formula  space group  case  functional  remark  result
BiTiPb2Se6  R-3  under biaxial strain of -3% in the (0001) plane  DFT (PBEsol)  -  calculated bandgap 0.00 eV
C5H5NO3S  P21/c  at 3 GPa  PBEsol+D3  doubtful  directionally averaged hole effective mass (harmonic mean) 8.820 m₀
Ga2Ca2O5  Ima2  -  rSCAN  -  conduction-band effective mass 0.33 m₀
RhBa3C3N3  P6_3/m  -1.6% uniaxial deformation along [11-20]  hybrid DFT (HSE06)  -  calculated minimum vertical band gap 1.622 eV